DFT results

According to GW (G0W0@PBE), InB<sub>3</sub>N<sub>4</sub> in P-43m (ε<sub>biax</sub> = +1.5% in the (001) plane) has a theoretical smallest direct gap of 4.273 eV.